First-principles data

1. LuFeNO (space group P4/mmm, tetragonal): TM net spin moment 0.98 μB/atom
2. Ca₂Ag, (10-10)-oriented film, about 7 Å thick: hybrid DFT (HSE06) computed VBM–CBM gap 0.00 eV
3. BaPt4In (space group F-43m), neutral In vacancy, 24-atom cell, from the pure elements: DFT (PBEsol) defect formation energy 1.09 eV
4. Cs₂PbCd₂Se₄ (space group C2/m, monoclinic): DFT (r2SCAN) mean atomic volume 33.5 A^3/atom